DFT results

Formula, System, Theory, Remark, "log10 of the backward rate constant in s⁻¹, including ZPE correction, at 125 °C", "log10 of the backward rate constant in s⁻¹, including ZPE correction, at 400 °C"
O vacancy near the interface of monoclinic HfO2 with its (001) face on amorphous SiO2, "0.5 Å into the monoclinic HfO2 from interface 2, total charge 0, reaction: the O vacancy + H2 → 2 H on its cations", r2SCAN + transition-state theory with a kT/h prefactor, one path at one site in one model; not checked against measurements, -19.8, -6.2
O vacancy near the interface of SiO2 on Si-strained Si0.5Ge0.5(001), "2.0 Å into the amorphous SiO2 from interface 1, total charge +1, reaction: among the atoms of Si-H-Si, a step that breaks Si-H and forms Si-Si and O-H", r2SCAN + transition-state theory with a kT/h prefactor, one path at one site in one model; a more direct path may be much lower; the products have a lower arrangement; not checked against measurements, -5.4, 2.3
V_O near the a-La2O3/a-HfO2 interface, "0.5 Å into the amorphous La2O3 from interface 1, total charge +2, reaction: among the atoms of H in the O vacancy + H on a nearby anion, a step that breaks La-O, La-O, La-O, La-O, La-H, Hf-O, Hf-H and O-H and forms La-H, La-O, La-O, La-O, La-H, La-H, O-H, Hf-O and Hf-H", HSE06 + transition-state theory with a kT/h prefactor, one path at one site in one model; a more direct path may be much lower; may include a change elsewhere in the stack; not checked against measurements, 0.4, 5.7
missing oxygen atom near the interface of o-Hf0.5Zr0.5O2(100) on a-SiO2, "1.8 Å into the amorphous SiO2 from interface 1, total charge 0, reaction: Si-Si + HF → Si-F + H-Si", r2SCAN+rVV10 + transition-state theory with a kT/h prefactor, one path at one site in one model; an end point may not be fully relaxed; may include a change elsewhere in the stack; the path dips below its end; the products have a lower arrangement; not checked against measurements, -7.6, 1.0
a Ge dangling bond (backed by two Ge and one Si) near the interface of SiO2 on relaxed Si0.25Ge0.75(001), "0.5 Å into the Si0.25Ge0.75 from interface 2, total charge 0, reaction: Ge• + H2O → Ge-OH + H", LC-ωPBE + transition-state theory with a kT/h prefactor, "one path at one site in one model; the bonds that change differ from those named; the released atom ends up bonded, not free; may include a change elsewhere in the stack; not checked against measurements", -0.2, 5.4
near-interface O vacancy in interface model 2 of GeO2 on Ge(001), "1.5 Å into the Ge from interface 1, total charge 0, reaction: Ge-Ge + H2 → Ge-H + H-Ge", HISS + transition-state theory with a kT/h prefactor, one path at one site in one model; the products have a lower arrangement; not checked against measurements, -5.2, 2.4